Computed values

At the HSE06 ΔSCF on r2SCAN geometries level, the vacancy-vacancy pair ($\mathrm{V_{Be}}$–$\mathrm{V_{O}}$) in wurtzite beryllium monoxide (charge -2, atom: Be with 4 O at 1.54 to 1.71 Å, 2.6 Å from the defect) (remark: such values missed their lab check, which had only other elements) shows a Be 1s BE shift vs. pristine crystal of -1.60 eV.
According to LAK on r2SCAN geometries, an O atom (bonded to 1 In, 2 Ga and 1 Zn at 1.85 to 2.40 Å) in InGaZnO$_{4}$ with an amorphous structure (no defects, quench #8) (remark: such values missed their lab check; a learned potential made the glass) has an electric quadrupole coupling constant C_Q of the O-17 nucleus of 3.06 MHz.
According to r2SCAN with spin–orbit coupling, lanthanum monobismuthide [Fm$\bar{3}$m, No. 225] (r²SCAN geometry) (remark: without dispersion, so weakly bound layers or chains may lie too far apart) has a product of bulk resistivity and electron mean free path, ρ₀λ, for constant mean free path of 101 ×10⁻¹⁶ Ω m².
According to transition-state theory on r2SCAN+rVV10, the reaction Ru(EtCp)2 → C14H17Ru* + H* (by C-H scission; Ru(EtCp)2 = bis(ethylcyclopentadienyl)ruthenium) at a full inhibitor layer of bis(dimethylamino)dimethylsilane (bound by SiMe2(NMe2)2 → SiC6H17N2* + ½ H2; 1.9 per nm²) on bare Ru(0001) slab (1.57 nm² supercell, gas pressure 10 Pa) (remark: not checked against measurements; an unconfirmed saddle; assumes that the H is carried off; the inhibitors move aside, over an unknown barrier; with estimated vibrations) has a log10 of the net rate per site in s⁻¹ at 150 °C, ignoring competing reactions of -0.6, a log10 of the net rate per site in s⁻¹ at 250 °C, ignoring competing reactions of -0.8 and a log10 of the net rate per site in s⁻¹ at 350 °C, ignoring competing reactions of -0.9.
At the transition-state theory on HSE06-D3(BJ)//r2SCAN+rVV10 with a CCSD(T) cluster correction level, the reaction Si2H6(g) → SiH3* + SiH3* (dissociative adsorption) at the two atoms of one dimer (bare Si and bare Si) on Si$_{0.75}$Ge$_{0.25}$(001) 2×1 surface with spectator H adatoms away from the reaction site (periodic surface cell, 2.41 nm²) (remark: r2SCAN+rVV10 missed its lab check on barriers; one random arrangement of the alloy) shows a lg(k/s⁻¹), adsorbed state → TS, at 800 °C of 10.0 and a lg(k/s⁻¹), adsorbed state → TS, at 1000 °C of 10.4.
At the DFT (r2SCAN) level, a vacancy of O next to a vacancy of O in cubic Y2O3 [Ia-3] (in its lowest form at each charge) (remark: a doubtful electronic state; not checked against measurements) shows an E(0/1+) - E$_{VBM}$ of 3.85 eV, a d(E$_{T}$ − E$_{V}$)/dp, +1/0 level of 3 meV/GPa and a pressure coefficient of E$_{C}$ − ε(+1/0) of 24 meV/GPa.
According to transition-state theory on optB88-vdW//r2SCAN+rVV10, the reaction AlMe3 → C3H8Al* + H* (by C-H scission; AlMe3 = trimethylaluminium) at a full inhibitor layer of acetic acid (bound by AcOH → C2H3O2* + ½ H2; 7.4 per nm²), less one molecule per cell, on bare W(110) (1.48 nm² cell, gas at 10 Pa) (remark: not checked against measurements; the inhibitors move aside, over an unknown barrier; with estimated vibrations) has an Arrhenius activation energy of the surface reaction starting from the adsorbed state at 250 °C of 0.76 eV, a log10 of the surface reaction rate constant relative to the adsorbed state, k in s⁻¹, T = 250 °C of 5.8, a log k$_{b}$ (base 10, backward reaction, s⁻¹) at 250 °C of 6.8 and a log10 of the reaction probability at 250 °C of -11.9.
According to DFT (r2SCAN), Cu_i in amorphous TiO$_{2}$ (charge q = +2, average of all cells) (remark: a learned potential made the glass) has a Bader charge on the copper (Cu) atom at the migration transition state of 1.14 e, a total spin moment at the transition state (TS) of the hop of 1 μ_B, a distance between Cu and the closest neighboring atom in the activated state of migration of 1.80 Å and a distortion energy of the amorphous matrix at the saddle point for migration of 2.48 eV.